Calculated properties

pristine Ti(0001), surface Ti atom (bonded to 9 Ti, and to O and Ru of the adsorbate; 0.2 Å below the adsorbate-free surface's top heavy atom; one of 2 alike) beside reacted RuO4 (split into ORu (on Ti) and 3 × O (on Ti)), θ = 0.84 nm⁻² by PBEsol ΔSCF on r2SCAN+rVV10 geometries (remark: its lab check passed, but had no case like this; other products may be lower) -> binding energy of the Ti 2p3/2 photoemission line (zero at the Fermi level, calibrated using one measured line) 453.66 eV, titanium 2p3/2 core-electron binding energy shift (ΔCEBE) from the same level in the substrate -0.07 eV
bare TiN(100), surface Ti atom (bonded to 5 N, and to Cl of the adsorbate; level with the adsorbate-free surface's top heavy atom; one of 5 alike) beside the adsorbed product of the step WCl5 → WCl4* + Cl*, coverage 0.86 per nm² by PBEsol ΔSCF on r2SCAN+rVV10 geometries (remark: its lab check passed, but had no case like this; may be in another magnetic state; its calibration, in a metal, may not carry over; the product may have lower forms) -> binding energy of the Ti 2p3/2 photoemission line (zero at the Fermi level, calibrated using one measured line) 454.93 eV